First-principles data

crystal, space group, case, theory, result
W2MoSi6, Fmmm, -, DFT (r2SCAN), volume 13 Å³/atom
HfZr2Ti3N6, C2/m, "(100) surface plane, film thickness 14.0 Å", DFT-PBEsol, E_vac − EF 2.8 eV